According to hybrid DFT (HSE06), Ni5Fe (P4/mmm, #123) has a net spin moment of 1.15 Bohr magnetons per atom.

At the DFT-PBEsol level, a (001) slab of AlCo (P2_13, #198) (9.1 Å slab) shows a net spin moment of 0.24 Bohr magnetons per atom.